Calculated properties

HSE06 predicts that Br1 I4 In1 Sr2 (space group I4/mcm) has a calculated band gap of 3.62 eV.

HSE06 gives SrCa2(O2)3 (space group I4/mmm) a calculated band gap of 4.83 eV.

HSE06 predicts that Cs1 Hg1 O4 S1 (space group C2/m) has a calculated band gap of 4.46 eV.

r²SCAN gives the potassium magnesium fluoride K2MgF4 (space group I4/mmm) a calculated band gap of 7.50 eV.